orthorhombic LiMg2AlF8 (Cmm2) by r2SCAN → density 3.17 g/cm³, energy above competing phases 14 meV/atom, cohesive energy 5.04 eV/atom
rhombohedral CoMnRh2O6 (R3) by r2SCAN+U → largest atomic moment 3.24 μB, magnetisation 0.68 T, lead of parallel spins over the best other order 24 meV per magnetic atom
orthorhombic Sr2CuF6 (Cmce) by PBEsol (remark: the magnetic order is undecided) → net magnetic moment 0.11 μB/atom
TaV2Si (P42/mmc) by r2SCAN → net magnetic moment 0.00 μB/atom